{"compound": "monoclinic Rh₂Ni", "space_group": "No. 12", "method": "DFT (PBEsol)", "net moment [μB/atom]": 0.3}
{"compound": "trigonal KLuFeCl₆", "space_group": "No. 149", "method": "HSE06 hybrid DFT", "net moment [μB/atom]": 0.4}
{"compound": "tetragonal ErAuAg", "space_group": "No. 107", "method": "PBEsol+SOC", "net moment [μB/atom]": 0.8}
{"compound": "rhombohedral Cr₂GaN", "space_group": "No. 160", "system": "FM", "method": "DFT (PBEsol)", "net moment [μB/atom]": 0.2}
{"compound": "monoclinic V₂Sn₃Te₁₀", "space_group": "No. 12", "method": "HSEsol", "net moment [μB/atom]": 0.2}
{"compound": "NiTaF6", "space_group": "Fm-3m", "system": "on the lattice of PdTaF6", "method": "DFT-LDA", "net moment [μB/atom]": 0.1}
{"compound": "cubic NpAl₃", "space_group": "No. 221", "method": "r2SCAN meta-GGA", "remark": "not the ground state", "net moment [μB/atom]": 0.9}
{"compound": "BaPrAlO4", "space_group": "I4mm", "method": "SCAN+rVV10", "net moment [μB/atom]": 0.3}
{"compound": "cubic MnAl", "space_group": "No. 221", "system": "magnetic configuration: parallel", "method": "DFT-LDA", "net moment [μB/atom]": 0.9}
{"compound": "tetragonal FePd₈", "space_group": "No. 139", "method": "DFT (PBEsol)", "net moment [μB/atom]": 0.6}
{"compound": "cubic NpP", "space_group": "No. 225", "method": "DFT (PBEsol)", "net moment [μB/atom]": 1.8}
{"compound": "rhombohedral TaNbRuCo₃", "space_group": "No. 160", "method": "DFT (PBEsol)", "net moment [μB/atom]": 0.1}
{"compound": "Cd2FeHgTe4", "space_group": "Pmm2", "method": "optB88-vdW+U", "net moment [μB/atom]": 0.0}
{"compound": "orthorhombic MnNi₅Ga₆", "space_group": "No. 71", "system": "(001)-plane biaxial strain: -1%", "method": "DFT (PBEsol)", "remark": "not the ground state", "net moment [μB/atom]": 0.1}
{"compound": "cubic SrCaFeSnO₆", "space_group": "No. 216", "method": "LAK", "net moment [μB/atom]": 0.4}
{"compound": "triclinic NiTa₂F₁₂", "space_group": "No. 2", "method": "r²SCAN+rVV10", "net moment [μB/atom]": 0.1}
{"compound": "tetragonal NbCoSe₂", "space_group": "No. 115", "method": "rVV10+SOC", "net moment [μB/atom]": 0.1}
{"compound": "TbPt4Au", "space_group": "F-43m", "method": "DFT (PBEsol)", "net moment [μB/atom]": 1.0}
{"compound": "monoclinic K₃CeAs₂S₈", "space_group": "No. 14", "method": "PBEsol+SOC", "net moment [μB/atom]": 0.1}
{"compound": "monoclinic MgMn₂Hg₂Te₅", "space_group": "No. 8", "system": "FM", "method": "DFT (PBEsol)", "net moment [μB/atom]": 1.0}
{"compound": "tetragonal Co₃Pd₂", "space_group": "No. 123", "system": "using the Co₃Ni₂ cell parameters", "method": "vdW-DF-cx", "net moment [μB/atom]": 1.1}
{"compound": "monoclinic ZrVS₃Se", "space_group": "No. 6", "method": "optB88-vdW+SOC", "net moment [μB/atom]": 0.2}
{"compound": "tetragonal Co₃Pt₅", "space_group": "No. 123", "method": "SCAN+rVV10", "net moment [μB/atom]": 1.0}
{"compound": "orthorhombic CsKMoOF₅", "space_group": "No. 44", "system": "(010)-plane biaxial strain: -2%", "method": "DFT (PBEsol)", "net moment [μB/atom]": 0.1}